{"compound": "Ba4HfAs4", "space_group": "P-43n", "system": "temperature: 300", "method": "Boltzmann equation in r2SCAN", "lattice thermal conductivity (κxx + κyy + κzz)/3 at 300 K (r2SCAN, BTE) [W m-1 K-1]": 0.93, "lowest directional κL at 300 K (r2SCAN, phonon BTE) [W m-1 K-1]": 0.93, "anisotropy factor κ_lat(max)/κ_lat(min) at T = 300 K from the BTE with the r2SCAN meta-GGA": 1.00, "r2SCAN average phonon linewidth-to-frequency ratio at 300 K [%]": 2.6, "off-diagonal share of κ_lat at 300 K with the r2SCAN meta-GGA [%]": 26}
{"compound": "Ra6TmAc(BO3)6", "space_group": "R-3", "system": "temperature: 300", "method": "Boltzmann equation in r2SCAN", "lattice thermal conductivity (κxx + κyy + κzz)/3 at 300 K (r2SCAN, BTE) [W m-1 K-1]": 0.64, "lowest directional κL at 300 K (r2SCAN, phonon BTE) [W m-1 K-1]": 0.57, "anisotropy factor κ_lat(max)/κ_lat(min) at T = 300 K from the BTE with the r2SCAN meta-GGA": 1.36, "mean relative phonon linewidth at 300 K (BTE, r2SCAN) [%]": 7.92, "relative coherence contribution to the lattice thermal conductivity at 300 K (BTE, r2SCAN) [%]": 50.35}
{"compound": "Y3AgCuAuTe6", "space_group": "P3", "system": "temperature: 300", "method": "Boltzmann equation in r2SCAN", "lattice thermal conductivity (κxx + κyy + κzz)/3 at 300 K (r2SCAN, BTE) [W m-1 K-1]": 0.58, "lowest directional κL at 300 K (r2SCAN, phonon BTE) [W m-1 K-1]": 0.46, "anisotropy factor κ_lat(max)/κ_lat(min) at T = 300 K from the BTE with the r2SCAN meta-GGA": 1.38, "mean relative phonon linewidth at 300 K (BTE, r2SCAN) [%]": 7.40, "relative coherence contribution to the lattice thermal conductivity at 300 K (BTE, r2SCAN) [%]": 30.22}
{"compound": "Cu4MgNb2Te8", "space_group": "C222", "system": "temperature: 300", "method": "Boltzmann equation in r2SCAN", "lattice thermal conductivity (κxx + κyy + κzz)/3 at 300 K (r2SCAN, BTE) [W m-1 K-1]": 2.79, "lowest directional κL at 300 K (r2SCAN, phonon BTE) [W m-1 K-1]": 1.10, "anisotropy factor κ_lat(max)/κ_lat(min) at T = 300 K from the BTE with the r2SCAN meta-GGA": 3.62, "mean relative phonon linewidth at 300 K (BTE, r2SCAN) [%]": 1.30, "relative coherence contribution to the lattice thermal conductivity at 300 K (BTE, r2SCAN) [%]": 2.00}
{"compound": "LiAgSn2Si3As6", "space_group": "I222", "system": "temperature: 300", "method": "Boltzmann equation in r2SCAN+rVV10", "lattice thermal conductivity (κxx + κyy + κzz)/3 at 300 K (r2SCAN, BTE) [W m-1 K-1]": 1.88, "lowest directional κL at 300 K (r2SCAN, phonon BTE) [W m-1 K-1]": 1.78, "anisotropy factor κ_lat(max)/κ_lat(min) at T = 300 K from the BTE with the r2SCAN meta-GGA": 1.12, "mean relative phonon linewidth at 300 K (BTE, r2SCAN) [%]": 1.52, "relative coherence contribution to the lattice thermal conductivity at 300 K (BTE, r2SCAN) [%]": 8.00}
{"compound": "Cs2RbAg2GaS4", "space_group": "P21/c", "system": "temperature: 300", "method": "Boltzmann equation in r2SCAN+rVV10", "lattice thermal conductivity (κxx + κyy + κzz)/3 at 300 K (r2SCAN, BTE) [W m-1 K-1]": 0.33, "lowest directional κL at 300 K (r2SCAN, phonon BTE) [W m-1 K-1]": 0.32, "anisotropy factor κ_lat(max)/κ_lat(min) at T = 300 K from the BTE with the r2SCAN meta-GGA": 1.15, "mean fractional phonon linewidth ⟨Γ/ω⟩ at T = 300 K from vdW-corrected r²SCAN [%]": 6.2, "relative coherence contribution to the lattice thermal conductivity at 300 K (dispersion-corrected r2SCAN) [%]": 46}
{"compound": "Be2Si5N8", "space_group": "Pmn21", "system": "temperature: 300", "method": "Boltzmann equation in r2SCAN", "lattice thermal conductivity (κxx + κyy + κzz)/3 at 300 K (r2SCAN, BTE) [W m-1 K-1]": 124.77, "lowest directional κL at 300 K (r2SCAN) [W m-1 K-1]": 88.8, "anisotropy factor κ_lat(max)/κ_lat(min) at T = 300 K from the BTE with the r2SCAN meta-GGA": 1.73, "mean relative phonon linewidth at 300 K (BTE, r2SCAN) [%]": 0.16, "relative coherence contribution to the lattice thermal conductivity at 300 K (BTE, r2SCAN) [%]": 0.26}
{"compound": "Ca3Mg2O2N2", "space_group": "R-3m", "system": "temperature: 300, grain: 20", "method": "Boltzmann equation in r2SCAN", "lattice thermal conductivity (κxx + κyy + κzz)/3 at 300 K (r2SCAN, BTE) [W m-1 K-1]": 11.79, "lowest directional κL at 300 K (r2SCAN, phonon BTE) [W m-1 K-1]": 9.69, "anisotropy factor κ_lat(max)/κ_lat(min) at T = 300 K from the BTE with the r2SCAN meta-GGA": 1.33, "mean relative phonon linewidth at 300 K (BTE, r2SCAN) [%]": 1.68, "relative coherence contribution to the lattice thermal conductivity at 300 K (BTE, r2SCAN) [%]": 5.37, "r2SCAN orientationally averaged lattice thermal conductivity κ_lat for 20 nm grains at 300 K [W m-1 K-1]": 6}
{"compound": "LaIr4Sn2GeSb9", "space_group": "P1", "system": "temperature: 300", "method": "Boltzmann equation in r2SCAN+rVV10", "lattice thermal conductivity (κxx + κyy + κzz)/3 at 300 K (r2SCAN, BTE) [W m-1 K-1]": 3.00, "lowest directional κL at 300 K (r2SCAN, phonon BTE) [W m-1 K-1]": 2.86, "anisotropy factor κ_lat(max)/κ_lat(min) at T = 300 K from the BTE with the r2SCAN meta-GGA": 1.10, "mean relative phonon linewidth at 300 K (BTE, r2SCAN) [%]": 0.89, "relative coherence contribution to the lattice thermal conductivity at 300 K (BTE, r2SCAN) [%]": 4.62}
{"compound": "ilmenite-type MgGeO3", "space_group": "R-3", "system": "temperature: 300, grain: 20", "method": "Boltzmann equation in r2SCAN", "lattice thermal conductivity (κxx + κyy + κzz)/3 at 300 K (r2SCAN, BTE) [W m-1 K-1]": 16.96, "lowest directional κL at 300 K (r2SCAN, phonon BTE) [W m-1 K-1]": 14.66, "anisotropy factor κ_lat(max)/κ_lat(min) at T = 300 K from the BTE with the r2SCAN meta-GGA": 1.23, "mean relative phonon linewidth at 300 K (BTE, r2SCAN) [%]": 1.16, "relative coherence contribution to the lattice thermal conductivity at 300 K (BTE, r2SCAN) [%]": 2.15, "r2SCAN orientationally averaged lattice thermal conductivity κ_lat for 20 nm grains at 300 K [W m-1 K-1]": 5.7}
{"compound": "ZnAs2", "space_group": "P41212", "system": "temperature: 300", "method": "Boltzmann equation in r2SCAN+rVV10", "lattice thermal conductivity (κxx + κyy + κzz)/3 at 300 K (r2SCAN, BTE) [W m-1 K-1]": 11.25, "lowest directional κL at 300 K (r2SCAN, phonon BTE) [W m-1 K-1]": 9.43, "anisotropy factor κ_lat(max)/κ_lat(min) at T = 300 K from the BTE with the r2SCAN meta-GGA": 1.29, "mean relative phonon linewidth at 300 K (BTE, r2SCAN) [%]": 0.86, "relative coherence contribution to the lattice thermal conductivity at 300 K (BTE, r2SCAN) [%]": 1.64}
{"compound": "BeTa2SiO8", "space_group": "I-4m2", "system": "temperature: 300", "method": "Boltzmann equation in r2SCAN", "lattice thermal conductivity (κxx + κyy + κzz)/3 at 300 K (r2SCAN, BTE) [W m-1 K-1]": 13.83, "lowest directional κL at 300 K (r2SCAN, phonon BTE) [W m-1 K-1]": 12.74, "anisotropy factor κ_lat(max)/κ_lat(min) at T = 300 K from the BTE with the r2SCAN meta-GGA": 1.13, "mean relative phonon linewidth at 300 K (BTE, r2SCAN) [%]": 1.40, "relative coherence contribution to the lattice thermal conductivity at 300 K (BTE, r2SCAN) [%]": 3.07}
{"compound": "Ag2ZnSiTe4", "space_group": "I-4", "system": "temperature: 300", "method": "Boltzmann equation in r2SCAN+rVV10", "lattice thermal conductivity (κxx + κyy + κzz)/3 at 300 K (r2SCAN, BTE) [W m-1 K-1]": 1.01, "lowest directional κL at 300 K (r2SCAN, phonon BTE) [W m-1 K-1]": 0.94, "anisotropy factor κ_lat(max)/κ_lat(min) at T = 300 K from the BTE with the r2SCAN meta-GGA": 1.11, "mean relative phonon linewidth at 300 K (BTE, r2SCAN) [%]": 3.90, "relative coherence contribution to the lattice thermal conductivity at 300 K (BTE, r2SCAN) [%]": 9.16}
{"compound": "HgCd2ZnSe4", "space_group": "P-42m", "system": "temperature: 300", "method": "Boltzmann equation in r2SCAN+rVV10", "lattice thermal conductivity (κxx + κyy + κzz)/3 at 300 K (r2SCAN, BTE) [W m-1 K-1]": 1.30, "lowest directional κL at 300 K (r2SCAN, phonon BTE) [W m-1 K-1]": 1.25, "anisotropy factor κ_lat(max)/κ_lat(min) at T = 300 K from the BTE with the r2SCAN meta-GGA": 1.11, "mean fractional phonon linewidth ⟨Γ/ω⟩ at T = 300 K from vdW-corrected r²SCAN [%]": 3.9, "relative coherence contribution to the lattice thermal conductivity at 300 K (BTE, r2SCAN) [%]": 8.97}
{"compound": "Tl2AlHf(AsO4)3", "space_group": "P213", "system": "temperature: 300", "method": "Boltzmann equation in r2SCAN", "lattice thermal conductivity (κxx + κyy + κzz)/3 at 300 K (r2SCAN, BTE) [W m-1 K-1]": 0.97, "lowest directional κL at 300 K (r2SCAN, phonon BTE) [W m-1 K-1]": 0.97, "anisotropy factor κ_lat(max)/κ_lat(min) at T = 300 K from the BTE with the r2SCAN meta-GGA": 1.00, "r2SCAN average phonon linewidth-to-frequency ratio at 300 K [%]": 3.6, "off-diagonal share of κ_lat at 300 K with the r2SCAN meta-GGA [%]": 56}
{"compound": "PbSn2GeTe4", "space_group": "Cm", "system": "temperature: 300", "method": "Boltzmann equation in r2SCAN+rVV10", "lattice thermal conductivity (κxx + κyy + κzz)/3 at 300 K (r2SCAN, BTE) [W m-1 K-1]": 1.00, "lowest directional κL at 300 K (r2SCAN, phonon BTE) [W m-1 K-1]": 0.79, "anisotropy factor κ_lat(max)/κ_lat(min) at T = 300 K from the BTE with the r2SCAN meta-GGA": 1.50, "mean relative phonon linewidth at 300 K (BTE, r2SCAN) [%]": 3.63, "relative coherence contribution to the lattice thermal conductivity at 300 K (BTE, r2SCAN) [%]": 21.59}